r2SCAN+rVV10 run on (2×1)-reconstructed Si(100) carrying one Cl on every dimer atom, etch step (*Ge)SiCl3 → *GeCl + SiCl2(g) (SiCl2 leaving; once the site has reacted with 2 Cl2; Ge in place of three of the site's Si neighbours), 1.18 nm² cell (remark: this method missed its lab check on desorption; includes the strain of a crowded layer) finished: ΔE to the separated products = 1.29 eV
rev-vdW-DF2 run on CH4* → CH3* + H* on Mo(110) at a CH3 precoverage of 7.1 nm⁻², 1.12 nm² cell (remark: not checked against measurements) finished: reaction energy at infinite separation of the adsorbed species = 0.07 eV
RPBE//r2SCAN+rVV10 run on Ru(0001) whose terrace holds 4.0 F atoms per nm², etch step *RuO3 + *F → RuO3F(g) (the Ru is an adatom, and takes F from the terrace), 1.01 nm² cell (remark: not checked against measurements; other bonds change too; the path was followed in a higher electronic state) finished: energy of reaction to the adsorbed products, desorption energy not included = 0.37 eV
optB88-vdW//r2SCAN+rVV10 run on clean (111) facet of Cu, reaction [C4H9O3P]H* + Hf(NEtMe)4 → [C4H9O3P]Hf(NEtMe)3* + HNEtMe (Hf(NEtMe)4 = tetrakis(ethylmethylamido)hafnium) at a full inhibitor layer of butylphosphonic acid (bound by BuPO3H2 → PC4H10O3* + ½ H2; 5.4 per nm²), less one molecule per cell,, 1.48 nm² cell (remark: not checked against measurements; a chelated product may be lower; a product has no bond to the surface, and might desorb; the reference layer relaxed to a lower form; the separated products may be too high) finished: reaction energy to the fully separated products, referenced to the separated reactants = 0.49 eV
r2SCAN+rVV10//rev-vdW-DF2 run on reaction CoCp(CO)2* → Co(cyclo[CCHCHCHCH])(CO)2* + H* on Si-terminated CoSi2(111) (remark: this method puts whole depositions too far uphill) finished: reaction energy at infinite separation of the adsorbed species = -0.16 eV
RPBE//rev-vdW-DF2 run on the reaction SiClCH3* → SiCH3* + Cl* on Si-terminated TiSi(210) (axes b < c < a) (remark: not checked against measurements) finished: reaction energy at infinite separation of the adsorbed species = 0.28 eV
r2SCAN+rVV10 run on bare TiN(100), reaction Ru(EtCp)(dmpd) → Ru(dmpd)* + EtCp* (Ru(EtCp)(dmpd) = (2,4-dimethylpentadienyl)(ethylcyclopentadienyl)ruthenium) at a full inhibitor layer of trimethoxy(propyl)silane (bound by Si(nPr)(OMe)3 → SiC5H13O2* + CH3O*; 1.7 per nm²), 1.78 nm² cell (remark: not checked against measurements; a product has no bond to the surface, and might desorb; a spectator ligand has slipped on or left its metal) finished: reaction energy with the products still adsorbed, referenced to the separated reactants = 1.25 eV
optB88-vdW//rev-vdW-DF2 run on decomposition of surface-bound CH3CH2O to surface-bound CH3CHO and hydrogen adatom on Ir(111) (remark: not checked against measurements) finished: reaction energy at infinite separation of the adsorbed species = -0.29 eV
r2SCAN+rVV10//rev-vdW-DF2 run on reaction iPr-dad* → 2 CH3CH(CH3)NCH* on Al/Ni-terminated NiAl(110), iPr-dad: 1,4-diisopropyl-1,4-diazabutadiene (remark: not checked against measurements) finished: reaction energy at infinite separation of the adsorbed species = -0.18 eV
rev-vdW-DF2//r2SCAN+rVV10 run on amorphous SiO2 surface of 4.1 OH/nm² carrying the O-MoCl4* product of the MoCl5 step O-H* + MoCl5 → O-MoCl4* + HCl, reaction MoCl4* + H2 → MoHCl3* + HCl, 1.45 nm² cell (remark: not checked against measurements; one patch of a glass that a learned potential made; the precursor's own reaction is doubtful; the slab has a lower form) finished: reaction energy to the fully separated products, referenced to the separated reactants = 1.07 eV
ωB97M-V//r2SCAN+rVV10 run on otherwise hydrogen-covered (0001) face of 4H-SiC with bilayer steps, reaction SiHCl(g) → SiHCl* (addition to dangling bonds; the Si atom bridges the two sites) at two neighbouring atoms of a step's edge (bare C and bare C), 2.62 nm² cell (remark: not checked against measurements) finished: reaction energy from separated reactants to product = -3.70 eV
rev-vdW-DF2 run on surface reaction cyclo[CCCHCHCHCH](ads) → cyclo[CCCCHCHCH](ads) + H(ads) on Rh(211) (remark: not checked against measurements) finished: reaction energy at infinite separation of the adsorbed species = 0.30 eV
r2SCAN+rVV10 run on clean (110) facet of W, reaction [C2H5O]* + Hf(NMe2)4 → NMe2* + [C2H5O]Hf(NMe2)3 (Hf(NMe2)4 = tetrakis(dimethylamido)hafnium) at a full inhibitor layer of ethanol (bound by EtOH → C2H5O* + ½ H2; 6.7 per nm²), 1.48 nm² cell (remark: not checked against measurements) finished: reaction energy with the products still adsorbed, referenced to the separated reactants = 0.18 eV
rev-vdW-DF2//r2SCAN+rVV10 run on bare C54-TiSi2(001), reaction HfCpCl3 → HfCl3* + C5H5* (HfCpCl3 = trichloro(cyclopentadienyl)hafnium), 1.57 nm² cell (remark: not checked against measurements; other bonds change too; the slab has a lower form) finished: reaction energy with the products still adsorbed, referenced to the separated reactants = -2.95 eV
optB88-vdW//rev-vdW-DF2 run on scission of HCN* into CN* and H* on Si-terminated MnP-type RhSi(011) (cell axes ordered b < a < c) (remark: not checked against measurements) finished: reaction energy at infinite separation of the adsorbed species = -0.09 eV
r2SCAN+rVV10 run on bare m-ZrO2(-111) surface, etch step *Zr + *OH + HBr(g) → *Zr-Br + H2O(g) (HBr turning OH into H2O; once the site has reacted with 1 HBr), 1.33 nm² cell (remark: not checked against measurements; other bonds change too) finished: reaction energy from the separated reactants to the separated products, at the best site found = -0.38 eV
optB88-vdW//rev-vdW-DF2 run on the reaction CHCNCH* → CHCNC* + H* on Al/Ir-terminated IrAl(110) (remark: not checked against measurements) finished: reaction energy at infinite separation of the adsorbed species = 0.14 eV
HSE06-D3(BJ)//r2SCAN+rVV10 run on amorphous Si3N4 film surface with NH2 and NH site densities of 4.3 and 4.3 nm⁻², respectively, reaction N-H* + AlMe2(OiPr) → N-AlMe(OiPr)* + CH4 (AlMe2(OiPr) = isopropoxodimethylaluminium), 1.16 nm² cell (remark: not checked against measurements; its edge-sharing tetrahedra may be unusually reactive; one patch of a glass that a learned potential made; the slab has a lower form) finished: reaction energy with the products still adsorbed, referenced to the separated reactants = -2.57 eV, reaction energy to the fully separated products, referenced to the separated reactants = -2.41 eV, desorption energy of the gaseous by-product = 0.16 eV
RPBE//rev-vdW-DF2 run on step NH3* + O* → NH2* + OH* on the Ni-terminated δ-Ni2Si(100) surface (axis setting b < a < c) (remark: not checked against measurements) finished: reaction energy at infinite separation of the adsorbed species = 0.19 eV
HSE06-D3(BJ)//r2SCAN+rVV10 run on amorphous HfO2 with 6.7 OH per nm², reaction benzaldehyde → benzaldehyde* (bound by its C and its O), 1.19 nm² cell (remark: not checked against measurements; one patch of a glass that a learned potential made) finished: reaction energy with the products still adsorbed, referenced to the separated reactants = -1.02 eV
optB88-vdW//r2SCAN+rVV10 run on a-Al2O3 slab with 7.2 surface OH per nm², reaction Mo(CO)6 → Mo(CO)5* + CO at a full inhibitor layer of ethanethiol (bound by EtSH + OH* → C2H5S* + H2O; 4.5 per nm²), 1.11 nm² cell (remark: not checked against measurements; one patch of a glass that a learned potential made; the slab has a lower form) finished: reaction energy with the products still adsorbed, referenced to the separated reactants = 1.82 eV, reaction energy to the fully separated products, referenced to the separated reactants = 1.82 eV
RPBE//rev-vdW-DF2 run on reaction Ta(N(CH3)2)2(NH)* → Ta(HN(CH3)2)(N(CH3)2)N* on N-terminated ε-TaN(10-11) (remark: this method puts whole depositions too far uphill) finished: reaction energy at infinite separation of the adsorbed species = 0.63 eV
RPBE//rev-vdW-DF2 run on the reaction MoO(NH2)Cl3* → MoO(HCl)(NH)Cl2* on Mo/N-terminated β-Mo2N(001) (remark: this method puts whole depositions too far uphill) finished: reaction energy at infinite separation of the adsorbed species = 1.33 eV
r2SCAN on r2SCAN+rVV10 geometries run on hydrogenated amorphous silicon, with 10% H (modelled as H12Si108), reaction Si-H + H2 → Si-H + H2 of one molecule with one Si-H bond, at one 1.5 Å bond picked as typical, with the attacked Si bonded to H at 1.50, Si at 2.33, Si at 2.35 and Si at 2.48 Å, and the leaving H to 1 Si (remark: the same calculation in r2SCAN+rVV10 missed its lab check on reaction energies; a learned potential made the glass; some cells of the glass have a lower form; an exchange, so it measures only a rearrangement of the glass) finished: reaction energy E_rxn (w.r.t. the isolated molecule and bare glass, by-product outgassed, negative if downhill) = 0.00 eV